Crystal, Symmetry, System, Theory, Remark, Result
lutetium aluminum garnet, Ia-3d, -, r2SCAN, -, ΔHf -3.56 eV atom⁻¹
Zr3GdN4, Pm-3m, -, r2SCAN, -, K0 233 GPa
fcc Hg, Fm-3m, (100) surface, r2SCAN, -, E_surf 0.18 J/m2
Cd3I5, P3m1, -, r²SCAN+rVV10, -, volumetric mass density 5.58 g/cc; formation energy with respect to competing phases 13 meV atom⁻¹; crystal binding energy relative to isolated atoms 2.06 eV atom⁻¹
CsCl-type RhHf, -, -, r2SCAN, -, K0 189 GPa
CdPbBr4, P2/c, -, r²SCAN+rVV10, -, K0 18 GPa
Mn3GeAs2(10-11) surface, P6_3/mmc, -, r2SCAN, -, E_surf 1.14 J/m2
ordered K0.5Na0.5TaO3, R3m, -, HSE06, -, total magnetic moment per atom 0.00 μB/atom
ThScN2, R-3m, -, r2SCAN, -, cell volume per atom 14.4 Å^3/atom
RuN6C2, Fmm2, -, HSE06, -, "calculated smallest direct band-gap energy Eg,dir 3.41 eV; calculated band gap including spin-orbit coupling 3.40 eV"
Cs6RhPd23Te12, Cm, -, r2SCAN, -, cell volume per atom 25.3 Å^3/atom
antifluorite lithia, -, -, "G0W0 from r²SCAN, before the exciton", -, calculated G0W0 band gap without excitonic effects 8.20 eV
SrSn2As2, R-3m, -, r2SCAN, -, G 33 GPa; modulus of elasticity 79 GPa
VMg3O4, Pm-3m, "ion: Mg, by: vacancy, directions: 1", "r²SCAN+U (on a learned potential's structures, which DFT didn't relax again where its forces were small, with any size correction from that potential's own relaxations)", -, activation energy for magnesium migration by the vacancy mechanism along the most favourable path 1.76 eV
PtSi15O32, C2/m, -, PBEsol, -, total magnetic moment per atom 0.00 μB/atom
ZrMg3Ca6Li2S12, C2/m, -, r2SCAN, -, optical dielectric constant calculated with r2SCAN 5.20
Ti2MnCu2Cd2, I4/mmm, -, r2SCAN, -, cell volume per atom 15.2 Å^3/atom
Hg3Nb3Ta12N7(001) surface, C2/m, -, r2SCAN, "on (001), next to Hg", r2SCAN E_act for surface dissociation of H2 (gas-phase initial state) 1.23 eV; r2SCAN final-state (FS) energy of H2 split into neighbouring adsorbates 0.71 eV; energy of the H2 dissociation transition state with the r2SCAN functional 1.23 eV
GaBeCdLiO4, Pc, -, HSE06, -, "calculated smallest direct band-gap energy Eg,dir 4.10 eV"
GdAg24AlRh6F48, P-1, -, r²SCANh, -, cell volume per atom 13.9 Å^3/atom
MgCuTeSe3O10, P1, -, r²SCAN+U+rVV10, -, largest atom-resolved magnetic moment 0.69 μ_B; saturation magnetisation μ_0M_s 0.00 T; energy of the lowest non-ferromagnetic order relative to the ferromagnetic state -5 meV per magnetic atom
LiAl4Sb4Br, Pmn21, -, r²SCAN+rVV10, -, cell volume per atom 28.5 Å^3/atom
Fe4CoSiB2, I4/mcm, elements: metals, r2SCAN, -, ΔE for the lowest-energy site swap of two unlike atoms -0.35 eV
In7NaAs6Te2, P-4m2, -, HSE06, -, "calculated smallest direct band-gap energy Eg,dir 0.58 eV; calculated band gap including spin-orbit coupling 0.48 eV"
SrCs2B3CN2(001) surface, C2, -, r²SCAN+rVV10, -, E_surf 0.22 J/m2
HgZnBr4, I-4, S on Br's site, "the study of a defect (r²SCAN+rVV10, against HSE06's band edges)", -, defect formation energy at mid-gap under the most favorable growth conditions 1.39 eV
Zn3SeS2, Cc, -, HSE06, -, ΔHf -0.93 eV atom⁻¹
MnNi24Zn5O30(100) surface, C2/m, -, r²SCAN+U, may be polar, E_surf 2.33 J/m2
Nb2InS4, R-3m, -, r²SCAN+rVV10, -, volumetric mass density 5.11 g/cc; formation energy with respect to competing phases 47 meV atom⁻¹; crystal binding energy relative to isolated atoms 5.20 eV atom⁻¹; density of states at the Fermi energy 0.48 per eV per atom
Th2CaSb3, Immm, -, r2SCAN, -, ΔHf -1.19 eV atom⁻¹
Al4Co5Si, P4/mmm, -, r2SCAN, the magnetic order is undecided, total magnetic moment per atom 0.17 μB/atom
Pt6Mg2B, Fm-3m, -, "r²SCAN, harmonic", -, "minimum optical phonon frequency at q = 0 (r2SCAN, imaginary given as negative) 61 cm⁻¹; r2SCAN wavenumber of the highest optical mode at Γ excluding the non-analytical term 619 cm⁻¹; min. cell-doubling phonon freq. (r2SCAN, imaginary as negative) 60 cm⁻¹; softest unstable phonon frequency calculated with the r2SCAN functional (negative, or 0 if there is none) 0 cm⁻¹; maximum phonon energy ħω_max (r²SCAN) 631 cm⁻¹; r²SCAN mean phonon frequency 195 cm⁻¹"